Q: What does SevenNet-0 (machine-learned potential) give for AlCoMoNi (Pmmm)?
A: The bulk modulus B is 194 GPa.

Q: What does PBEsol give for SrMgLa2 (Fm-3m)?
A: The bulk modulus B is 27 GPa.

Q: What does PBEsol give for Hf2Zr2CN3 (P3m1)?
A: The bulk modulus B is 259 GPa.

Task: estimate the PBEsol result for Ba4MgS5 (R-3m).
Answer: bulk modulus B 50 GPa

Q: What does PBEsol give for Ag2PtF6 (R-3)?
A: The bulk modulus B is 22 GPa.

Task: estimate the PET-MAD-S 1.6 (machine-learned potential) result for IrAgCu6 (P4/mmm).
Answer: bulk modulus B 150 GPa

Q: What does PET-OMAD-S (machine-learned potential) give for Au (Fm-3m)?
A: The bulk modulus B is 161 GPa.
Experimentally, it has a bulk modulus of 167 GPa.

Q: What does MACE-MPA-0 (machine-learned potential) give for ordered Pb2Ge1.5Si1.5 (Imm2)?
A: The bulk modulus B is 44 GPa.